Computed values

Formula & Space group & System & experiment & Functional & Result \\
\hline
ZrRhP & Pnma & - & - & r²SCAN & cell volume per atom 15.3 Å³ per atom \\
Br & Cmce & - & density 3.949 g/cm³ (solid, 249.65 K, X-ray) & r²SCAN+D3 & density 4.24 g/cm³; formation energy ΔEcp relative to the most competing phases 0 meV per atom \\
Li5Al3V2O10 & C2/m & - & - & r²SCAN+U & largest site-resolved magnetic moment 1.51 Bohr magnetons; Js 0.00 T; energy advantage of parallel spin alignment over the best alternative arrangement -36 meV per magnetic atom \\
YScO3 & Pnma & - & - & HSE & calculated lowest direct bandgap 6.33 eV \\
RbAlO2 & Cmce & - & - & r²SCAN & magnetization M 0.00 μ_B/atom \\
HfNiBC & P4/nmm & - & - & r²SCAN & E_form -0.68 eV/atom \\
Co3As2O6 & I-43m & gap: HSE06, wavelength: 589, thickness: 500 & - & an independent-particle absorption spectrum (r²SCAN+U, shifted to HSE06's gap) & calculated offset of the absorption edge above Eg 0.04 eV; spread in the absorption edge across light polarizations 0.08 eV; optical absorption coefficient α at 589 nm 0.00 per μm; theoretical maximum solar cell efficiency for a film 500 nm thick 0.2 %; refractive index at 589 nm 1.93; birefringence (λ = 589 nm) 0.003 \\
cubic perovskite SrCoO3 & Pm-3m & - & - & r²SCAN & excess volume of the spin-polarised over the non-spin-polarised state 2.93 %; magnetic deformation ΣM 0.56 % \\
TaZnAl & Imma & - & - & r²SCAN & E_form -0.33 eV/atom \\
Rb2VO2(AsO4) & C2 & - & - & r²SCAN & density 3.58 g/cm³; formation energy ΔEcp relative to the most competing phases 2 meV per atom; atomisation energy per atom 4.71 eV/atom \\
ZnCo2Se4 & P-3m1 & - & - & r²SCAN & density 5.87 g/cm³; formation energy ΔEcp relative to the most competing phases 152 meV per atom; atomisation energy per atom 3.34 eV/atom; total DOS at the Fermi energy 0.37 per eV per atom \\
FeCrO3 & R3c & - & - & r²SCAN+U & maximum altermagnetic spin splitting 0.13 eV; E(lowest non-altermagnetic order) − E(lowest altermagnetic order) 15.9 meV per magnetic atom \\
BiAu3I6 & P312 & - & - & r²SCAN+rVV10 & E_form -0.19 eV/atom \\
BaGeTeO6 & P312 & - & - & r²SCANh & cell volume per atom 14.6 Å³ per atom \\
Tl2LuYO4 & P3m1 & - & - & r²SCAN & density 8.86 g/cm³; formation energy ΔEcp relative to the most competing phases 42 meV per atom; atomisation energy per atom 5.62 eV/atom \\
Ba2CoRuO6 & C2/m & - & - & r²SCAN & density 6.63 g/cm³; formation energy ΔEcp relative to the most competing phases -17 meV per atom; atomisation energy per atom 5.31 eV/atom \\